Within r2SCAN meta-GGA, Y3MgIn (Cmcm, orthorhombic) is found to have an elastic tensor component C44 of 55.0 GPa, an elastic tensor component C55 of 20.5 GPa and an elastic tensor component C66 of 54.5 GPa.
C7H4N2F2 (P-1, triclinic) was studied in r²SCAN+rVV10, where its elastic tensor component C11 equals 17.9 GPa, its elastic tensor component C12 equals 11.6 GPa, its elastic tensor component C13 equals 6.0 GPa, its elastic tensor component C22 equals 26.2 GPa, its elastic tensor component C23 equals 11.8 GPa and its elastic tensor component C33 equals 33.0 GPa.
Within r2SCAN meta-GGA, Mg2B2O5 (P-1) is found to have an elastic tensor component C45 of -14.6 GPa, an elastic tensor component C46 of 11.4 GPa and an elastic tensor component C56 of -8.0 GPa.
Within r2SCAN meta-GGA, YTaO4 (P2_1/c, monoclinic) is found to have an elastic tensor component C11 of 259 GPa, an elastic tensor component C12 of 156 GPa, an elastic tensor component C13 of 133 GPa, an elastic tensor component C22 of 268 GPa, an elastic tensor component C23 of 152 GPa and an elastic tensor component C33 of 362 GPa.
Within r2SCAN meta-GGA, YBS3 (P2_1/c, monoclinic) is found to have an elastic tensor component C46 of 4.3 GPa.
Sc2PdAl (P4/mmm, tetragonal) was studied in r2SCAN meta-GGA, where its elastic tensor component C11 equals 139 GPa, its elastic tensor component C12 equals 87.6 GPa, its elastic tensor component C13 equals 76.7 GPa, its elastic tensor component C33 equals 124 GPa, its elastic tensor component C44 equals 59.6 GPa and its elastic tensor component C66 equals 71.5 GPa.
Within r²SCAN+rVV10, Ba2CaAg2S4 (C2/m, monoclinic) is found to have an elastic tensor component C11 of 94.2 GPa, an elastic tensor component C12 of 31.3 GPa, an elastic tensor component C13 of 35.1 GPa, an elastic tensor component C22 of 104 GPa, an elastic tensor component C23 of 37.9 GPa and an elastic tensor component C33 of 106 GPa.
Within r2SCAN meta-GGA, Sc2TiIr3 (Cmmm, orthorhombic) (remark: elastically unstable) is found to have an elastic tensor component C11 of 318 GPa, an elastic tensor component C12 of 131 GPa, an elastic tensor component C13 of 118 GPa, an elastic tensor component C22 of 270 GPa, an elastic tensor component C23 of 129 GPa and an elastic tensor component C33 of 339 GPa.
Within r2SCAN meta-GGA, ScMnSi2 (Pbam) is found to have an elastic tensor component C11 of 204 GPa, an elastic tensor component C12 of 16.9 GPa, an elastic tensor component C13 of 57.9 GPa, an elastic tensor component C22 of 219 GPa, an elastic tensor component C23 of 57.6 GPa and an elastic tensor component C33 of 291 GPa.
ordered Hf0.25Ti0.75Si (Pm, monoclinic) was studied in r2SCAN meta-GGA, where its elastic tensor component C11 equals 323 GPa, its elastic tensor component C12 equals 80.6 GPa, its elastic tensor component C13 equals 83.9 GPa, its elastic tensor component C22 equals 281 GPa, its elastic tensor component C23 equals 115 GPa and its elastic tensor component C33 equals 237 GPa.
SmAm4Se5 (R-3m, rhombohedral) was studied in r²SCAN+rVV10, where its elastic tensor component C11 equals 111 GPa, its elastic tensor component C12 equals 28.3 GPa, its elastic tensor component C13 equals 45.6 GPa, its elastic tensor component C33 equals 90.6 GPa, its elastic tensor component C44 equals 60.1 GPa and its elastic tensor component C14 equals 26.5 GPa.
Within r2SCAN meta-GGA, MgAlO(PO4) (P2_1/c, monoclinic) is found to have an elastic tensor component C11 of 219 GPa, an elastic tensor component C12 of 60.6 GPa, an elastic tensor component C13 of 75.9 GPa, an elastic tensor component C22 of 167 GPa, an elastic tensor component C23 of 61.1 GPa and an elastic tensor component C33 of 177 GPa.
Within r2SCAN meta-GGA, V3Mo5 (Im-3m, cubic) is found to have an elastic tensor component C11 of 441 GPa, an elastic tensor component C12 of 154 GPa and an elastic tensor component C44 of 71.6 GPa.
Within r²SCAN+rVV10, chalcanthite (CuSO4·5H2O) is found to have an elastic tensor component C44 of 13.3 GPa, an elastic tensor component C55 of 18.5 GPa, an elastic tensor component C66 of 20.7 GPa, an elastic tensor component C14 of 1.1 GPa, an elastic tensor component C15 of -1.9 GPa and an elastic tensor component C16 of 3.9 GPa.
Within r2SCAN meta-GGA, Ag6TiF12 (R-3, rhombohedral) is found to have an elastic tensor component C15 of -1.5 GPa.
Within r2SCAN meta-GGA, AlVO4 (I-4, tetragonal) is found to have an elastic tensor component C11 of 39.0 GPa, an elastic tensor component C12 of -26.8 GPa, an elastic tensor component C13 of 5.6 GPa, an elastic tensor component C33 of 45.1 GPa, an elastic tensor component C44 of 7.1 GPa and an elastic tensor component C66 of 14.6 GPa.